Simulation summary

## BeZnCdS₂Se [P2₁, no. 4]
PET-OMAD-S (machine-learned potential) results
bulk modulus: 71 GPa

## RhCo₇ [Fm3̄m, no. 225]
PBEsol results
bulk modulus: 236 GPa

## Sr₄Zn₃HgAs₄ [P1, no. 1]
PBEsol results
bulk modulus: 49 GPa

## K₃TeO₄Cl [P4̄3m, no. 215]
MACE-MPA-0 (machine-learned potential) results
bulk modulus: 25 GPa